{"compound": "amorphous HfO2 with 6.7 OH per 100 Å² of surface", "system": "reaction O-[C3H9Si]* + InMe3 → O-InMe2* + [C3H9Si]Me (InMe3 = trimethylindium) at a full inhibitor layer of (dimethylamino)trimethylsilane (bound by SiMe3(NMe2) + H* → SiC3H9* + C2H7N; 2.5 per nm²), less one molecule per cell,, 1.19 nm² cell, gas at 10 Pa", "method": "transition-state theory on rev-vdW-DF2//r2SCAN+rVV10", "remark": "not checked against measurements; one patch of a glass that a learned potential made; with estimated vibrations", "log10 of the first-order rate constant for reaction of the adsorbed species, in s⁻¹, at 250 °C": -9.3}